Simulation summary

DFT (r2SCAN) predicts that a Ga3Co4Ge(110) slab [P4/mmm, No. 123] (6.0 Å film) (remark: doubtful) has a surface energy per unit area of 1.43 J/m². r2SCAN+rVV10 predicts that an Ir2LaMg4(100) slab [P42/mnm, No. 136] (8.4 Å film) (remark: doubtful: it includes the strain energy of another functional's geometry) has a surface energy per unit area of 1.49 J/m². HISS+SOC gives the (100) surface of Rb2MgHF3 [Immm] (4.0 Å film) (remark: doubtful: it includes the strain energy of another functional's geometry) a surface energy per unit area of 0.30 J/m². DFT (LDA) predicts that a SnGa3Pd(010) slab [P21/m, No. 11] (3.9 Å film) (remark: doubtful: it includes the strain energy of another functional's geometry) has a surface energy per unit area of 0.86 J/m².